Calculated properties

## Rb2Te (Fm-3m)
LDA results
isotropic shear modulus μ (Hill approximation): 5.84 GPa
E<sub>Hill</sub>: 15.52 GPa
elastic stiffness constant C<sub>11</sub>: 23.31 GPa
elastic stiffness constant C<sub>12</sub>: 10.99 GPa
elastic stiffness constant C<sub>44</sub>: 5.63 GPa

## Nb<sub>3</sub>CN<sub>2</sub> (Amm2, No. 38)
PET-OMat-S (machine-learned potential) results
isotropic shear modulus μ (Hill approximation): 148.0 GPa
E<sub>Hill</sub>: 375.8 GPa
Poisson's ratio (Voigt–Reuss–Hill average): 0.269
v<sub>L</sub> (polycrystal): 7.964 km s⁻¹
v<sub>t</sub> (polycrystal): 4.474 km s⁻¹
θ<sub>D</sub>^el: 648.7 K